Simulation summary

- AuSnTh (space group P63mc, #186): r2SCAN crystal density 12.01 g/cc, decomposition energy (negative if stable) 74 meV atom⁻¹, cohesive energy Ec 4.88 eV per atom, DOS at EF 0.64 per eV per atom
- Li3MgSb3Zn2 (space group Imm2, #44): HSE06 computed bandgap 1.48 eV
- Sm2Zr2O7 (space group Fd-3m): r2SCAN (remark: 4f levels left out) computed bandgap 3.81 eV
- Heusler LiPd2Ge (space group Fm-3m): r2SCAN, for the best-conducting or the mean polarisation (remark: above a zero of ε1 at 2.63 eV that is too damped to count) lowest plasmon energy (best-conducting or mean polarization) 14.69 eV
- I4MgPo2Sb2 (space group P3m1, #156): HSE06+D3 atomic volume 34.5 A^3/atom
- C4N4RuSr3 (space group Cm, #8): r2SCAN, of the electrons alone, at long wavelengths birefringence 0.498, RI 2.315
- Ba4Pd3Si5 (space group R3, #146): r2SCAN, from the Fermi surface ⟨ωp⟩ 1.85 eV
- BaH6RbSc (space group P-6, #174): r2SCAN+rVV10 net spin moment 0.00 μB per atom
- niobium oxynitride (space group I41md, #109): DD-r2SCANH with spin-orbit coupling bandgap difference (lowest direct − fundamental, DD-r2SCANH) 0.39 eV
- Cl2MgTl2 (space group P-3m1, #164): r2SCAN+rVV10 atomic volume 26.8 A^3/atom
- Cs4H4Pt (space group Pmmm, #47): r2SCAN+rVV10 formation enthalpy -0.34 eV per atom
- greenockite (cadmium sulfide): HSE06+D3 net spin moment 0.00 μB per atom
- IST (space group P-3m1, #164): r2SCAN crystal density 6.80 g/cc, decomposition energy (negative if stable) 98 meV atom⁻¹, cohesive energy Ec 2.69 eV per atom, DOS at EF 0.25 per eV per atom
- Mg2Mo5N9Zn2 (space group P-6m2, #187): r2SCAN atomic volume 9.8 A^3/atom
- CuKP (space group P63/mmc, #194): r2SCAN+rVV10 minimum plasma energy over polarizations 0.24 eV, flat-surface solar absorptance 48 %, negative of the ratio of the real to the imaginary part of the permittivity at 633 nm 3.21, optical reflectivity at a wavelength of 633 nm 66 %
- MgPd2Pr (space group P4/mmm, #123): r2SCAN (remark: 4f moments left out) net spin moment 0.00 μB per atom